{"formula": "surface reaction SiH3Cl(a) → SiH2Cl(a) + H(a) on the Si termination of CoSi2(111) in the presence of 16.1 preadsorbed Si atoms per nm²", "case": "cell cross-section 1.12 nm^2", "xc": "rev-vdW-DF2", "remark": "this method missed its lab check on clean surfaces' barriers; DFT didn't follow the whole path", "barrier height from the adsorbed reactant to the transition state [eV]": 0.58, "reverse activation barrier from the separately adsorbed products [eV]": 1.44, "apparent activation energy relative to the gas-phase reactant [eV]": 0.31}
{"formula": "the reaction CH3CH2CH2CH3* → CH3CH2CH2CH2* + H* on N/Ti-terminated TiN(100)", "xc": "optB88-vdW//rev-vdW-DF2", "remark": "the same calculation in rev-vdW-DF2 missed its lab check", "barrier height from the adsorbed reactant to the transition state [eV]": 1.56, "apparent activation energy relative to the gas-phase reactant [eV]": 1.01}
{"formula": "the reaction CH3CH(CH3)OH* → CH3C(CH3)OH* + H* on Co(0001)", "xc": "RPBE//rev-vdW-DF2", "barrier height from the adsorbed reactant to the transition state [eV]": 1.40, "apparent activation energy relative to the gas-phase reactant [eV]": 1.48}
{"formula": "reaction Al(EtCp)(CH3)* → Al(CH3)* + (EtCp)* on Al-terminated RuAl(100)", "xc": "RPBE//rev-vdW-DF2", "remark": "only an estimate, as no saddle converged", "barrier height from the adsorbed reactant to the transition state [eV]": 0.82}